Calculations on a (111)-oriented surface of NiSO4 (Cmcm) with DFT (r2SCAN) yield a surface energy per unit area of 0.7 J m-2.
Calculations on a (221)-oriented surface of LiYB4 (Cmmm) with DFT (r2SCAN) yield a surface energy per unit area of 1.4 J m-2.
With r²SCAN+rVV10, we obtain for a (01-13)-oriented surface of Na2LiCl2 (P-3m1) (remark: perhaps lowered by a distortion) a surface energy per unit area of 0.3 J m-2.
With r²SCAN+U, we obtain for the (-211) surface of Mg8Ni3Mn2O13 (P1) a surface energy per unit area of 1.0 J m-2.
With DFT (r2SCAN), we obtain for the (11-3) surface of Zr8Tc (C2/m) a surface energy per unit area of 1.7 J m-2.
With r²SCAN+rVV10, we obtain for the (10-12) surface of BiNi2Te3 (P-3m1) (no spin) a surface energy per unit area of 0.5 J m-2.
Calculations on a (103)-oriented surface of Ho2Al (Pnma) with DFT (r2SCAN) yield a surface energy per unit area of 1.3 J m-2.
With DFT (PBEsol), we obtain for a (211)-oriented surface of TiMnCo4Zn2 (P4/mmm) a surface energy per unit area of 2.6 J m-2.
Calculations on a (411)-oriented surface of tetragonal Mo5Si3 (I4/mcm) with DFT (r2SCAN) yield a surface energy per unit area of 2.6 J m-2.
Calculations on the (112) surface of Sr3La2Te10 (I4/mmm) with r²SCAN+rVV10 yield a surface energy per unit area of 0.5 J m-2.
With DFT (r2SCAN), we obtain for a (10-11)-oriented surface of Fe8Co7Ni (R3m) a surface energy per unit area of 2.8 J m-2.
Calculations on a (10-2)-oriented surface of Rb2HgZn2GeTe6 (P2_1) with r²SCAN+rVV10 yield a surface energy per unit area of 0.2 J m-2.
With r²SCAN+rVV10, we obtain for a (312)-oriented surface of TlVCl6 (C2/c) a surface energy per unit area of 0.2 J m-2.
With DFT (r2SCAN), we obtain for a (11-20)-oriented surface of NiTiO3 (R3c) a surface energy per unit area of 1.5 J m-2.
With DFT (r2SCAN), we obtain for a (11-23)-oriented surface of Mg3Al3N5 (R3m) (remark: may be polar) a surface energy per unit area of 2.0 J m-2.
With DFT (r2SCAN), we obtain for a (10-3)-oriented surface of Cu3AlGeS5 (P2_1) a surface energy per unit area of 0.4 J m-2.
With r²SCAN+rVV10, we obtain for a (105)-oriented surface of La2BiO2 (I4/mmm) (remark: perhaps lowered by a distortion) a surface energy per unit area of 1.0 J m-2.
Calculations on a (100)-oriented surface of La4Ge3 (I-43d) with DFT (r2SCAN) yield a surface energy per unit area of 1.0 J m-2.
With DFT (r2SCAN), we obtain for a (110)-oriented surface of Li2Cd3GeTe4S2 (P1) a surface energy per unit area of 0.3 J m-2.
With r²SCAN+rVV10, we obtain for a (12-1)-oriented surface of FeSeS (P2_1/c) (no spin) a surface energy per unit area of 1.2 J m-2.
Calculations on a (100)-oriented surface of orthorhombic Sr2Si with DFT (r2SCAN) yield a surface energy per unit area of 0.6 J m-2.
With r²SCAN+rVV10, we obtain for a (010)-oriented surface of Ga3GeSbAs2 (Imm2) a surface energy per unit area of 0.8 J m-2.
Calculations on a (11-23)-oriented surface of YBiO3 (R3c) with DFT (r2SCAN) (remark: perhaps lowered by a distortion) yield a surface energy per unit area of 0.9 J m-2.
Calculations on a (10-12)-oriented surface of Mg2TiO3 (P6_3/mmc) with DFT (r2SCAN) yield a surface energy per unit area of 1.6 J m-2.
Calculations on a (111)-oriented surface of Ca2TaSi6N11 (P4bm) with DFT (r2SCAN) (remark: may be polar) yield a surface energy per unit area of 2.0 J m-2.
With DFT (r2SCAN), we obtain for a (201)-oriented surface of CaTa2O6 (P4_2/mnm) a surface energy per unit area of 1.0 J m-2.
With DFT (r2SCAN), we obtain for a (111)-oriented surface of Ca2MoO5 (C2) a surface energy per unit area of 0.8 J m-2.
Calculations on a (01-12)-oriented surface of CuIrTe2 (P-3m1) with DFT (PBEsol) yield a surface energy per unit area of 0.6 J m-2.
Calculations on a (110)-oriented surface of ThAu2Sn (Fm-3m) with DFT (r2SCAN) yield a surface energy per unit area of 0.9 J m-2.
With r²SCAN+rVV10, we obtain for a (112)-oriented surface of Sr4BiSbTe (I2_12_12_1) (remark: may be polar) a surface energy per unit area of 0.7 J m-2.
Calculations on a (121)-oriented surface of FePd4 (I4/m) with DFT (r2SCAN) yield a surface energy per unit area of 1.5 J m-2.
With DFT (r2SCAN), we obtain for the (0001) surface of Ra2SiO4 (P-3m1) (remark: perhaps lowered by a distortion) a surface energy per unit area of 0.6 J m-2.